First-principles data

Sn-doped InAlP2 (P-4m2, 6.25% of In sites substituted, 6.8×10²⁰ cm⁻³), ordered alloy supercell, periodic charge-neutral doping, pristine r2SCAN lattice constants, SOC not included by HSE06 on r2SCAN geometries (remark: not checked against measurements; its carriers are neither clearly free nor bound) => calculated mean energy of the majority-spin Sn s level in the gap (above the valence band edge) 2.15 eV, calculated bottom of the majority-spin Sn s level in the gap (above the valence band edge) 2.12 eV, calculated top of the majority-spin Sn s level in the gap (above the valence band edge) 2.23 eV, filling of the majority-spin Sn s level in the gap 100 %, share on Sn of the majority-spin Sn s level in the gap 30 %